Computed values

SnRaLiNaSe₄ [I4̄, tetragonal]
functional: PET-MAD-S 1.6 (machine-learned potential)
volume: 29.9 Å³/atom

PtBaSi₃ [I4mm, tetragonal]
functional: PBEsol
volume: 19.2 Å³/atom

Al₃Sc₄N₇ [R3̄m, rhombohedral]
functional: PET-OMat-S (machine-learned potential)
remark: without LO-TO splitting
top optical phonon: 712 cm-1

CoAl2Cu [P4/mmm]
functional: LDA
density of states within about 0.4 eV of the Fermi level: 0.467 states/eV per atom
spin polarisation near the Fermi level: -2.06 %
largest spin moment on one atom: 0.247 μB